DFT results

Q: What does Boltzmann equation in r2SCAN+U give for bismuth iron molybdate in C2/c, no. 15 (temperature: 600)?
A: The average frequency-normalised phonon broadening at 600 K from r2SCAN+U Boltzmann transport calculations is 6.88 % and the coherence fraction κ$_{C}$/κ$_{L}$ at 600 K (r2SCAN+U, BTE) is 54.71 %.